DFT results

1. C (space group Fd-3m), As on C's site next to a vacancy of C, charge +1, spin 1, about D3d symmetry: PBEsol on HSE06 geometries total spin-up minus spin-down population of the As atoms 0.03 electrons, total spin-up minus spin-down population of the C atoms 1.98 electrons